compound & system & functional & remark & result \\
\hline
V_O in amorphous In-Ga-Zn-O (In:Ga:Zn = 10:1:1 at. ratio) & mean across samples, E_F at CBM, reservoir ½O2 & HISS & a learned potential made the glass; not checked against measurements & formation energy at the most stable site in charge state +2 2.01 eV; formation energy at the most stable site in charge state 0 2.56 eV \\
an O vacancy in amorphous Ga-Zn oxide (Ga:Zn = 2:1) & 168-atom sample no. 1, Fermi level at the conduction band minimum, against ½O2 & HISS & a learned potential made the glass; not checked against measurements & formation energy at the most stable site in charge state +2 4.15 eV; formation energy at the most stable site in charge state 0 3.13 eV \\
amorphous indium zinc oxide (In:Zn = 1:5 in atomic ratio) with interstitial hydrogen & sample #3 (150 atoms), Fermi level at the CBM, relative to ½H2 & HSE06 (relaxed in HSE06) & a learned potential made the glass; not checked against measurements; includes a lasting rearrangement of the glass & energy of formation at the most favourable site as a hydroxyl group with two neighbouring trapped electrons (charge -1) -0.21 eV \\
V_O in amorphous In-Ga-Zn-O (In:Ga:Zn = 4:2:3 at. ratio) & sample #3 (168 atoms), Fermi level at the CBM, relative to ½O2 & HISS & a learned potential made the glass; not checked against measurements; corrected for the glass's own relaxation & formation energy at the most stable site in charge state +2 2.59 eV \\
oxygen vacancy in amorphous In–Zn–O (In:Zn = 1:1) & sample #2 (162 atoms), Fermi level at the CBM, relative to ½O2 & DD-PBE0 & a learned potential made the glass; not checked against measurements & formation energy at the most stable site in charge state +2 2.12 eV; formation energy at the most stable site in charge state 0 2.01 eV \\
amorphous gallium zinc oxide (Ga:Zn = 1:1 in atomic ratio) with interstitial hydrogen & sample #2 (162 atoms), Fermi level at the CBM, relative to ½H2 & HISS & a learned potential made the glass; not checked against measurements; corrected for the glass's own relaxation & formation energy at the most stable site in charge state +1 0.03 eV \\
hydrogen interstitial (H_i) in low-density amorphous InGaZnO4, density 4.75 g/cc & sample #2 (168 atoms), Fermi level at the CBM, relative to ½H2 & HSE06 hybrid DFT & a learned potential made the glass; not checked against measurements; includes a lasting rearrangement of the glass & energy of formation at the most favourable site as a hydroxyl group with two neighbouring trapped electrons (charge -1) -0.68 eV \\
interstitial H in amorphous In-Ga oxide (In:Ga = 1:2) & mean over samples, Fermi level at the conduction band minimum, against ½H2 & HSE06 (relaxed in HSE06) & a learned potential made the glass; not checked against measurements & formation energy at the most stable site in charge state +1 -0.82 eV; minimum E_form over sites (q = -1, non-hydride structures omitted at q = -1) 0.57 eV \\
V_O in amorphous In-Ga-Zn-O (In:Ga:Zn = 4:1:1 at. ratio) & mean across samples, E_F at CBM, reservoir ½O2 & r2SCAN meta-GGA & a learned potential made the glass; not checked against measurements & formation energy at the most stable site in charge state +2 1.41 eV; formation energy at the most stable site in charge state 0 2.68 eV \\
oxygen vacancy in amorphous In–Ga–O (In:Ga = 1:1) & sample #8 (180 atoms), Fermi level at the CBM, relative to ½O2 & HSE06 hybrid DFT & a learned potential made the glass; not checked against measurements & formation energy at the most stable site in charge state 0 2.53 eV \\
oxygen vacancy in amorphous Ga–Zn–O (Ga:Zn = 1:5) & sample #1 (150 atoms), Fermi level at the CBM, relative to ½O2 & HISS & a learned potential made the glass; not checked against measurements; corrected for the glass's own relaxation & formation energy at the most stable site in charge state +2 3.95 eV \\
V_O in amorphous In-Ga-Zn-O (In:Ga:Zn = 1:4:1 at. ratio) & sample #7 (174 atoms), Fermi level at the CBM, relative to ½O2 & HSE06 (relaxed in HSE06) & a learned potential made the glass; not checked against measurements & formation energy at the most stable site in charge state +2 3.01 eV; formation energy at the most stable site in charge state 0 2.84 eV \\
amorphous indium tin zinc oxide (In:Sn:Zn = 3:1:2 in atomic ratio) with interstitial hydrogen & sample #1 (145 atoms), Fermi level at the CBM, relative to ½H2 & HISS & a learned potential made the glass; not checked against measurements & formation energy at the most stable site in charge state +1 -0.83 eV; minimum E_form over sites (q = -1, non-hydride structures omitted at q = -1) 0.69 eV \\
an O vacancy in amorphous In-Ga-Zn oxide (In:Ga:Zn = 5:1:3) & 168-atom sample no. 4, Fermi level at the conduction band minimum, against ½O2 & HISS & a learned potential made the glass; not checked against measurements & formation energy at the most stable site in charge state 0 3.02 eV \\
amorphous indium gallium oxide (In:Ga = 1:5 in atomic ratio) with interstitial hydrogen & mean across samples, E_F at CBM, reservoir ½H2 & r2SCAN meta-GGA & a learned potential made the glass; not checked against measurements & formation energy at the most stable site in charge state +1 -0.81 eV; minimum E_form over sites (q = -1, non-hydride structures omitted at q = -1) 0.60 eV \\
amorphous indium zinc oxide (In:Zn = 5:1 in atomic ratio) with interstitial hydrogen & mean across samples, E_F at CBM, reservoir ½H2 & r2SCAN meta-GGA & a learned potential made the glass; not checked against measurements & formation energy at the most stable site in charge state +1 -1.74 eV; minimum E_form over sites (q = -1, non-hydride structures omitted at q = -1) 1.09 eV \\
an O vacancy in amorphous In-Ga-Zn oxide (In:Ga:Zn = 2:3:1) & 174-atom sample no. 3, Fermi level at the conduction band minimum, against ½O2 & r2SCAN meta-GGA & a learned potential made the glass; not checked against measurements & formation energy at the most stable site in charge state +2 2.08 eV; formation energy at the most stable site in charge state 0 2.68 eV \\
interstitial H in amorphous In-Ga-Zn oxide (In:Ga:Zn = 1:1:4) & 156-atom sample no. 2, Fermi level at the conduction band minimum, against ½H2 & HSE06 (relaxed in HSE06) & a learned potential made the glass; not checked against measurements & formation energy at the most stable site in charge state +1 -1.29 eV; minimum E_form over sites (q = -1, non-hydride structures omitted at q = -1) 0.73 eV \\
interstitial H in amorphous Ga2O3 & 180-atom sample no. 2, Fermi level at the conduction band minimum, against ½H2 & HISS & a learned potential made the glass; not checked against measurements & formation energy at the most stable site in charge state +1 0.38 eV; minimum E_form over sites (q = -1, non-hydride structures omitted at q = -1) -0.64 eV \\
V_O in amorphous In-Ga-Zn-O (In:Ga:Zn = 3:2:1 at. ratio) & sample #2 (174 atoms), Fermi level at the CBM, relative to ½O2 & HSE06 (relaxed in HSE06) & a learned potential made the glass; not checked against measurements; corrected for the glass's own relaxation & formation energy at the most stable site in charge state +2 1.67 eV \\
V_O in amorphous In-Ga-Zn-O (In:Ga:Zn = 2:1:1 at. ratio) & sample #1 (171 atoms), Fermi level at the CBM, relative to ½O2 & HSE06 (relaxed in HSE06) & a learned potential made the glass; not checked against measurements; corrected for the glass's own relaxation & formation energy at the most stable site in charge state +2 2.17 eV \\
V_O in amorphous In-Ga-Zn-O (In:Ga:Zn = 1:2:1 at. ratio) & sample #4 (171 atoms), Fermi level at the CBM, relative to ½O2 & HSE06 (relaxed in HSE06) & a learned potential made the glass; not checked against measurements & formation energy at the most stable site in charge state +2 2.11 eV; formation energy at the most stable site in charge state 0 2.66 eV \\
amorphous indium gallium oxide (In:Ga = 2:1 in atomic ratio) with interstitial hydrogen & sample #1 (180 atoms), Fermi level at the CBM, relative to ½H2 & HISS & a learned potential made the glass; not checked against measurements & formation energy at the most stable site in charge state +1 -0.94 eV; minimum E_form over sites (q = -1, non-hydride structures omitted at q = -1) 0.69 eV; energy of formation at the most favourable site as a hydroxyl group with two neighbouring trapped electrons (charge -1) 0.00 eV \\
V_O defect in amorphous In2O3 & sample #4 (180 atoms), Fermi level at the CBM, relative to ½O2 & HSE06 (relaxed in HSE06) & a learned potential made the glass; not checked against measurements & formation energy at the most stable site in charge state +2 1.12 eV \\